First-principles data

PBEsol ΔSCF on r2SCAN geometries predicts that a vacancy of Ga in InGaZnO4 [P2/m] (Ga and Zn ordered in rows, charge -3, atom: Ga with 5 O at 1.86 to 2.02 Å, 3.0 Å from the defect) (remark: such values missed their lab check, which had only other elements) has a Ga 2p core-level shift relative to the perfect crystal of -1.35 eV.